Simulation summary

formula; symmetry; case; method; remark; total spin moment per cell [Bohr magnetons]; highest spin moment of any atom [Bohr magnetons]
Cd3 Se2 Te1; Cmc21; Sb at the Se position, 1-in-12 replacement; GGA-PBE; doubtful: the moment doesn't fit the electron count, so bands are partly filled on this k-mesh; 0.586; 0.305